K2AuH5 [I4mm, #107] by r2SCAN meta-GGA -> mean electron mass 0.72 m_e
Ca3ZnO4 [Pm, #6] by r2SCAN meta-GGA -> mean electron mass 0.39 m_e
Pb2InTaO6 [P4/mmm] by DFT (PBEsol) (remark: doubtful) -> mean electron mass 0.45 m_e
ordered KMg0.5Cd0.5As [P-4m2, #115] by mBJ -> mean electron mass 0.22 m_e
ZnYGaSe2STe [P1] by PBEsol+U -> mean electron mass 0.49 m_e
HgZn3Se3Te [P3m1] by mTASK -> mean electron mass 0.12 m_e
LiIrO2 [P-3m1] by r2SCAN meta-GGA -> mean electron mass 0.77 m_e
K2HfF4Br2 [C2/m, #12] by HSE06 hybrid DFT -> mean electron mass 0.51 m_e
Cs2PoCl6 [Fm-3m, #225] by rMS-RPBEl -> mean electron mass 1.14 m_e
ScIn2N3 [Imm2, #44] by mTASK -> mean electron mass 0.29 m_e
ordered PbSnSe0.5STe0.5 [Cm, #8] by vdW-DF2 (remark: doubtful) -> mean electron mass 0.20 m_e
Sc2Al3AgSe8 [Imm2, #44] by r2SCAN+D3(BJ)-ATM -> mean electron mass 0.20 m_e
ordered Zn0.25Cd0.25Hg0.5S [I-4, #82] by GLLB-SC -> mean electron mass 0.11 m_e
ordered CuBS0.5Te0.5Se [C2, #5] by r2SCAN meta-GGA -> mean electron mass 0.37 m_e
KLiTa2O6 [Pmm2] by TASK -> mean electron mass 0.51 m_e
SrCaCdI6 [P312, #149] by mBEEF (remark: doubtful) -> mean electron mass 0.60 m_e